Ru5Ni [P-6m2, #187] was studied in PBEsol, where its volume equals 12.9 Å³/atom.

Mn2PtPd5 [P4/mmm, #123] (biaxial ε∥ = -1.6%, (110) plane) was studied in PBEsol, where its volume equals 14.1 Å³/atom.